First-principles data

the (1 1 0) CoPtZn$_2$ surface (Fm$\bar{3}$m) (10.4 Å film) was studied in DFT-r2SCAN, where its average nearest-neighbour interatomic distance equals 2.545 angstrom, its film thickness measured between the outermost atomic centers equals 8.835 angstrom and its shortest nearest-neighbor distance equals 2.526 angstrom.
Within DFT-HSE06, the (11$\bar{2}$0) LaPbSbO$_6$ surface (P312) (5.5 Å film) is found to have an average nearest-neighbour interatomic distance of 1.988 angstrom, a film thickness measured between the outermost atomic centers of 4.926 angstrom and a shortest nearest-neighbor distance of 1.865 angstrom.